crystal & space group & system & theory & result \\
\hline
Ca3MgTe4 & R-3m & - & DFT-r2SCAN & r2SCAN high-frequency relative permittivity 6.28 \\
rhombohedral Al$_{3}$Cr$_{3}$F$_{30}$Y$_{4}$ & R$\bar{3}$ & (10$\bar{1}$10)-oriented surface & DFT-r2SCAN & intramolecular bond distance in adsorbed CO 1.118 Å \\
rhombohedral BaO$_{5}$Sr$_{4}$ & R$\bar{3}$m & - & DFT-r2SCAN & atomic volume 17.9 Å^3/atom \\
cubic CeO$_{6}$OsRa$_{2}$ & Fm$\bar{3}$m & - & r2SCAN+U & bulk modulus 150 GPa \\
hexagonal Hf$_{2}$N$_{5}$Y$_{3}$ & P6$_{3}$/mmc & - & DFT-r2SCAN & mass per unit volume 8.60 g cm⁻³; energy relative to the most stable decomposition products 117 meV/atom; atomization energy per atom 6.76 eV/atom; D(E$_{F}$) 0.26 per eV per atom \\
orthorhombic GeMg$_{2}$Pt$_{5}$ & Pbam & - & DFT-r2SCAN & enthalpy of formation -0.74 eV/atom \\
rhombohedral BiCu$_{2}$Na$_{4}$Rb$_{6}$Sb$_{3}$ & R$\bar{3}$m & (02$\bar{2}$1)-oriented surface & HSE06, as a correction to r2SCAN+rVV10 & HSE06 ionization potential of the most stable surface 1.91 eV; EA (HSE06) 0.66 eV \\
chalcopyrite BeGeN$_{2}$ & - & - & DFT-r2SCAN & atomic volume 9.2 Å^3/atom \\